DFT results

PBE predicts that CsRh2Si2 [I4/mmm] has a crystal density of 5.31 g/cm³, a signed distance to the hull of all other phases (positive above) of 148 meV atom⁻¹, a cohesive energy Ec of 4.76 eV/atom and a total DOS at the Fermi energy of 0.46 per eV per atom.
r2SCAN predicts that Ga2Hf4C3 [R-3m, No. 166] has a net magnetic moment μ of 0.00 μ_B/atom.
r2SCAN predicts that H_{i} in calcium metagermanate perovskite [Pnma, No. 62] has a binding energy for single-H insertion of -2.09 eV, a ΔV_rel(H_i) of 13.4 Å³ and a ΔM_tot of the cell on adding one H atom of 0.00 μB.
HSE06 defect levels and relaxation energies in a Poisson and trap-rate device model gives neighboring N–Nb pair with N in fourfold coordination in 5 nm of HfO2 atop 3 nm of SiO2 a memory window (MW) of 3.17 V, a log10 of the retention time in seconds of 3.73 and a log10 of the erase time in seconds of -3.83.
r2SCAN predicts that LiBe2AlO4 [R-3m] has a volume of 7.5 Å³/atom.
r2SCAN+rVV10 predicts that Hg2Nb4C3 [P-3m1, No. 164] has a net magnetic moment μ of 0.00 μ_B/atom.
PBE predicts that δ-Ni3Nb has a crystal density of 9.01 g/cm³, a signed distance to the hull of all other phases (positive above) of -117 meV atom⁻¹, a cohesive energy Ec of 5.63 eV/atom and a total DOS at the Fermi energy of 0.69 per eV per atom.
r2SCAN gives zinc-doped GaP with a dopant concentration of 10^19.3 cm⁻³, annealed at 550 °C after growth at 720 °C, an anion share of 0.9 and a hydrogen partial pressure of 10^−1 bar a log10 of the p-type carrier density in 1/cm³ of 19.30, an acceptor binding energy of 0.0431 eV, a common logarithm of the compensating charge per cubic centimetre of 16.52 and a supersaturation of the dopant of 0.0647 eV.